Task: estimate the DFT-LDA result for the (11-20) surface of HfZr [P-6m2].
Answer: WF 3.40 eV

Task: estimate the r2SCAN meta-GGA result for the (211) perovskite FeSrO3 surface.
Answer: WF 5.27 eV

Task: estimate the r2SCAN meta-GGA result for the (110) orthorhombic AlHf2Si2 surface [Immm, #71].
Answer: WF 4.31 eV

Task: estimate the r2SCAN+rVV10 result for the (10-10) hexagonal Sn3CuNb5 surface [P63/mcm, #193].
Answer: WF 4.56 eV